Simulation summary

## amorphous SiO2 with 4.1 OH per nm², band of the Si-C stretch of CH3 bonded to Si (mixed with the motion of the slab's own bonds; one mode per cell) at the reacting site after the step O-H* + SiMe3Cl → O-SiMe3* + HCl, 1.5 nm² cell
r2SCAN+rVV10 results
remark: one small patch, and a learned potential made the glass; the product may have lower forms; less sure, as it couples to atoms that were held
share of the named motion in the band: 19 %

## bare Si(100), with buckled dimers (p(2×2)), band of the antisymmetric deformation of CH3 bonded to N (mixed with the antisymmetric deformation of CH3 bonded to C; scissor of CH2 bonded to C and N; 10 modes per cell) at the reacting site after the step Hf(NEtMe)4 → Hf(NEtMe)3* + NEtMe*, 1.2 nm² cell
r2SCAN+rVV10 results
remark: the product may have lower forms
share of the named motion in the band: 54 %